{"formula": "low-density a-InGaZnO4 model with ρ = 5.24 g·cm⁻³", "case": "O atom (bonded to 4 In at 2.06 to 2.64 Å), no defects, quench #3", "xc": "LAK on r²SCAN geometries", "remark": "such values missed their lab check; a learned potential made the glass", "quadrupole coupling C_Q of ¹⁷O [MHz]": 2.39}